r2SCAN predicts that the Vac_Al-Hᵢ complex in rhombohedral LAO (remark: the host may rearrange around v_Al–H_i(0); a level of v_Al–H_i may be missing) has a metastable acceptor level (0/-) above E_v of 0.13 eV. HSE06 predicts that the N_O-Vac_O complex in α-quartz silicon dioxide (remark: N_O–v_O(0) is lower with its parts further apart) has a metastable acceptor level (0/-) above E_v of 3.69 eV and a metastable acceptor level (0/-) below E_c of 4.12 eV. r2SCAN gives the Hᵢ-Oᵢ complex in monoclinic hafnia a metastable donor level (+/0) above E_v of 1.55 eV, a metastable acceptor level (0/-) above E_v of 0.95 eV and a metastable triple acceptor level (2-/3-) above E_v of 2.64 eV. HSE06 predicts that F on O's site next to interstitial H in α-quartz GeO2 (space group P3121) has a metastable double donor level (2+/+) above E_v of 3.87 eV, a metastable double donor level (2+/+) below E_c of 1.68 eV, a metastable donor level (+/0) above E_v of 3.05 eV and a metastable donor level (+/0) below E_c of 2.50 eV. HSE06 gives the Cl_O-Hf_Al complex in alpha-aluminum oxide (space group R-3c) (remark: the host may rearrange around Cl_O–Hf_Al(-2); Cl_O–Hf_Al(-1) is lower with its parts further apart) a metastable double acceptor level (-/2-) above E_v of 6.98 eV and a metastable double acceptor level (-/2-) below E_c of 1.13 eV. HSE06 gives Ca on Zr's site next to N on O's site in monoclinic ZrO2 (space group P21/c) (remark: Ca_Zr–N_O(-1) is lower with its parts further apart) a metastable double acceptor level (-/2-) above E_v of 2.53 eV and a metastable double acceptor level (-/2-) below E_c of 2.76 eV. HSE06 predicts that the C_N-O_N complex in beta-silicon nitride (remark: C_N–O_N(-1) is lower with its parts further apart) has a metastable acceptor level (0/-) above E_v of 4.87 eV and a metastable acceptor level (0/-) below E_c of 0.90 eV. HSE06 predicts that Zr on Ga's site next to a vacancy of O in beta-Ga2O3 (space group C2/m) (remark: Zr_Ga–v_O(+3) is lower with its parts further apart; Zr_Ga–v_O(+2) is lower with its parts further apart) has a metastable triple donor level (3+/2+) above E_v of 3.12 eV and a metastable triple donor level (3+/2+) below E_c of 1.08 eV.